DFT results

[BLYP] Sr6AlGaO2 in Fm-3m: Debye temperature Θ_D from the average sound velocity = 239.8 K
[PET-OMat-S (machine-learned potential)] FeCo4Si3 in Cmmm: Debye temperature Θ_D from the average sound velocity = 551.1 K
[PET-MAD-S 1.6 (machine-learned potential)] Fr9Bi2Sb in Immm (remark: doubtful: it relaxed to a cell whose proportions differ from the given one's by over 8%): Debye temperature Θ_D from the average sound velocity = 78.23 K
[PBEsol] chalcopyrite zinc germanium nitride: Debye temperature Θ_D from the average sound velocity = 592.6 K